Formula	Case	Theory	Remark	Intrinsic coercive field from the path's steepest slope (forward) [MV/cm]	Intrinsic coercive field from the path's steepest slope (backward) [MV/cm]
wurtzite AlN alloyed with In at 8.33% of cation sites, with In filling contiguous (0001) planes in turn	zero stress, Al44In4N48 supercell, homogeneous polarization switching via the layered hexagonal phase	DFT-PBEsol	the same calculation in r2SCAN+rVV10 missed its lab check; real films switch at far lower fields	30.2	30.3